First-principles data

A neutral Ti vacancy (site 1 of 2) in Ti4CrN5 (space group R-3m) (40-atom cell, from the pure elements) was studied in MACE-MPA-0 (machine-learned potential), where its E$_{form}$ equals 3.1 eV.
Within HSE12s, the (100) surface of Co2WSi2 (space group I4/mmm) (5.3 Å film) (remark: doubtful: it includes the strain energy of another functional's geometry) is found to have a surface formation energy of 2.7 J m⁻².